Calculated properties

When tetragonal CsO₄RbSc₂ in #99 is calculated with HSE06 hybrid DFT, the computed min. direct gap is 5.25 eV.

We ran RPBE on the monoclinic Ag₂Cs₂PdTe₃(001) surface in #11 (remark: on (001), next to Ag, Cs and Te) and found that its RPBE energy barrier for dissociative chemisorption of O₂(g) is 0.30 eV, its ΔE‡(O₂* dissociation, RPBE) is 0.67 eV and its transition-state energy ETS for dissociative adsorption of O₂ with the RPBE functional is 0.30 eV.